Simulation summary

Task: estimate the r²SCAN+D3(BJ) result for Sn substituting for Sb in Al4As3Sb (I212121) (1 in 4) (remark: doubtful).
Answer: net spin moment of the cell 0.184 μB and largest spin moment on one atom 0.065 μB

Task: estimate the HSE06 result for a neutral vacancy on the Ga sublattice in BaIr2GaSn (P4/nmm) (pure-element reservoirs, 30-atom supercell) (remark: doubtful: it includes the strain energy of another functional's geometry).
Answer: defect formation energy 2.5 eV

Task: estimate the LDA result for a thin (001)-oriented layer of TaPt2 (thickness t ≈ 10 Å).
Answer: density of states within about 0.2 eV of the Fermi level 0.588 states/eV per atom

Task: estimate the HISS+SOC result for NbVMo2(110) (Fm-3m) (6.6 Å thick film).
Answer: density of states within about 0.2 eV of the Fermi level 0.791 states/eV per atom

Task: estimate the r²SCAN result for an Al-for-Zn substitution (next to 4 Ca and 4 Sr) in ordered Sr0.5Ca1.5Zn (P4mm) (site fraction 1/8).
Answer: density of states within about 0.4 eV of the Fermi level 0.765 states/eV per atom

Q: What does r²SCAN+SOC give for a neutral La antisite on the In site in LaRhIn (P31m) (pure-element reservoirs, 27-atom supercell)?
A: The defect formation energy is 0.5 eV.

Task: estimate the r²SCAN result for a Mo-for-Nb substitution in Nb8Fe2PdSb4 (C2) (site fraction 1/16).
Answer: lattice constant a 11.66 Å, lattice constant b 10.55 Å, lattice constant c 4.911 Å and change in volume per atom -0.558 %

Task: estimate the EAM (force field) result for the (100) surface of CoNi3Cu2 (Pmn21) (3.7 Å film).
Answer: surface energy 2.0 J/m²